Computed values

According to r2SCAN, Co1 Cu2 S8 Ti3 [R3̄m, #166] has a minimum copper–sulfur bond distance d_min of 2.24 Å, a minimum cobalt–sulfur bond distance d_min of 2.35 Å and a minimum titanium–sulfur bond distance d_min of 2.43 Å.

According to r2SCAN, Cl3 O1 Pu2 [C2/m, #12] has a minimum plutonium–oxygen bond distance d_min of 2.31 Å and a minimum plutonium–chlorine bond distance d_min of 2.82 Å.

At the r2SCAN level, Mg3 Rh2 Y2 [C2/m, #12] shows a minimum magnesium–rhodium bond distance d_min of 2.66 Å and a minimum yttrium–rhodium bond distance d_min of 2.89 Å.

According to r2SCAN+rVV10, C32H26O6 [P-1] has a minimum carbon–hydrogen bond distance d_min of 1.08 Å, a minimum carbon–oxygen bond distance d_min of 1.23 Å and a shortest C–C distance of 1.38 Å.

According to r2SCAN+rVV10, BaMgS2 [Pnma] has a minimum magnesium–sulfur bond distance d_min of 2.41 Å and a minimum barium–sulfur bond distance d_min of 3.19 Å.

At the r2SCAN level, CoNiRh14 [Amm2] shows a minimum cobalt–rhodium bond distance d_min of 2.62 Å, a minimum nickel–rhodium bond distance d_min of 2.62 Å and a shortest Rh–Rh distance of 2.63 Å.

According to r2SCAN, Pt1 Y4 [I4/m, #87] has a minimum yttrium–platinum bond distance d_min of 2.99 Å.

According to r2SCAN+U, Ca2HfMoO6 [P21/c] has a minimum molybdenum–oxygen bond distance d_min of 2.02 Å, a minimum hafnium–oxygen bond distance d_min of 2.05 Å and a minimum calcium–oxygen bond distance d_min of 2.34 Å.

At the r2SCAN level, perovskite-type SmRh₃B shows a minimum rhodium–boron bond distance d_min of 2.10 Å and a minimum samarium–rhodium bond distance d_min of 2.97 Å.

According to r2SCAN, Al2 Cu3 Pd3 [Pmmm, #47] has a shortest Cu–Cu distance of 2.58 Å, a minimum palladium–aluminum bond distance d_min of 2.60 Å and a minimum palladium–copper bond distance d_min of 2.61 Å.

According to r2SCAN+rVV10, Rb4SeS [P4/mmm] has a minimum rubidium–sulfur bond distance d_min of 3.36 Å and a minimum rubidium–selenium bond distance d_min of 3.43 Å.

At the r2SCAN+rVV10 level, Na2Tl2OBr2 [I4/mmm] shows a minimum sodium–oxygen bond distance d_min of 2.35 Å, a minimum thallium–oxygen bond distance d_min of 2.42 Å and a minimum sodium–bromine bond distance d_min of 3.05 Å.

At the r2SCAN level, zirconium trialuminide (ZrAl₃) [Pmmn, #59] shows a shortest Al–Al distance of 2.64 Å and a minimum zirconium–aluminum bond distance d_min of 2.77 Å.

At the r2SCAN level, In6 Mg12 Ru1 [R3̄, #148] shows a minimum magnesium–ruthenium bond distance d_min of 2.86 Å, a minimum ruthenium–indium bond distance d_min of 2.95 Å and a minimum magnesium–indium bond distance d_min of 2.96 Å.

According to r2SCAN, Cu6GaAl3 [P21/m] has a minimum copper–aluminum bond distance d_min of 2.50 Å, a shortest Cu–Cu distance of 2.57 Å and a minimum copper–gallium bond distance d_min of 2.57 Å.

According to r2SCAN, Sr2PdPuO6 [R-3] has a minimum palladium–oxygen bond distance d_min of 2.03 Å, a minimum plutonium–oxygen bond distance d_min of 2.17 Å and a minimum strontium–oxygen bond distance d_min of 2.53 Å.

At the r2SCAN level, O1 Pr1 Sb1 Zn1 [P4/nmm, #129] shows a minimum praseodymium–oxygen bond distance d_min of 2.39 Å and a minimum zinc–antimony bond distance d_min of 2.71 Å.

According to r2SCAN, Al3 Hf1 Ni3 Zr2 [Amm2, #38] has a minimum nickel–aluminum bond distance d_min of 2.42 Å, a minimum hafnium–nickel bond distance d_min of 2.69 Å and a minimum zirconium–nickel bond distance d_min of 2.71 Å.

According to r2SCAN+rVV10, C₁₁H₈Br₂ [P1̄, #2] has a minimum carbon–hydrogen bond distance d_min of 1.08 Å, a shortest C–C distance of 1.37 Å and a minimum carbon–bromine bond distance d_min of 1.91 Å.

At the r2SCAN level, Ta2NiRuSn2 [I-42d] shows a minimum nickel–tin bond distance d_min of 2.59 Å and a minimum tantalum–ruthenium bond distance d_min of 2.62 Å.

At the r2SCAN level, Li2 Na2 Pa1 Se4 [C2/m, #12] shows a minimum lithium–selenium bond distance d_min of 2.54 Å, a minimum protactinium–selenium bond distance d_min of 2.87 Å and a minimum sodium–selenium bond distance d_min of 2.98 Å.

At the r2SCAN level, Ir1 Mg1 Rh14 [P4/mmm, #123] shows a shortest Rh–Rh distance of 2.67 Å, a minimum magnesium–rhodium bond distance d_min of 2.69 Å and a minimum rhodium–iridium bond distance d_min of 2.69 Å.

At the r2SCAN level, Ga1 Ir1 La3 [P1̄, #2] shows a shortest Ga–Ga distance of 2.72 Å and a minimum lanthanum–iridium bond distance d_min of 2.82 Å.

According to r2SCAN+U, Ag1 Ce1 Cs2 I6 [Fm3̄m, #225] has a minimum silver–iodine bond distance d_min of 3.02 Å, a minimum cerium–iodine bond distance d_min of 3.12 Å and a minimum cesium–iodine bond distance d_min of 4.35 Å.

At the r2SCAN+rVV10 level, Ce1 Cl4 H2 Pu1 [P6̄m2, #187] shows a minimum cerium–hydrogen bond distance d_min of 2.26 Å, a minimum plutonium–hydrogen bond distance d_min of 2.26 Å, a minimum plutonium–chlorine bond distance d_min of 2.86 Å and a minimum cerium–chlorine bond distance d_min of 2.89 Å.

According to r2SCAN+rVV10, N2 S2 Te1 [C2/m, #12] has a shortest N–N distance of 1.09 Å and a minimum tellurium–sulfur bond distance d_min of 2.68 Å.

According to r2SCAN, In5 Mg1 Pd1 [P4/mmm, #123] has a minimum palladium–indium bond distance d_min of 2.80 Å, a shortest In–In distance of 3.13 Å and a minimum magnesium–indium bond distance d_min of 3.19 Å.

At the r2SCAN+rVV10 level, Na3 Sb1 Tb2 Te6 [C2/m, #12] shows a minimum antimony–tellurium bond distance d_min of 3.06 Å, a minimum terbium–tellurium bond distance d_min of 3.09 Å and a minimum sodium–tellurium bond distance d_min of 3.19 Å.

According to r2SCAN, Ag2Cr3NbS8 [P1] has a minimum niobium–sulfur bond distance d_min of 2.33 Å, a minimum silver–sulfur bond distance d_min of 2.37 Å and a minimum chromium–sulfur bond distance d_min of 2.37 Å.

At the r2SCAN level, CaGa2As2 [R-3m] shows a shortest Ga–Ga distance of 2.43 Å, a minimum gallium–arsenic bond distance d_min of 2.52 Å and a minimum calcium–arsenic bond distance d_min of 3.00 Å.

According to r2SCAN+U+rVV10, Br6 In1 Ni1 Rb1 [P312, #149] has a minimum nickel–bromine bond distance d_min of 2.57 Å, a minimum indium–bromine bond distance d_min of 2.68 Å and a minimum rubidium–bromine bond distance d_min of 3.37 Å.

At the r2SCAN+rVV10 level, Bi4 Ca2 Sr3 [P2₁/c, #14] shows a shortest Bi–Bi distance of 3.04 Å, a minimum calcium–bismuth bond distance d_min of 3.16 Å and a minimum strontium–bismuth bond distance d_min of 3.39 Å.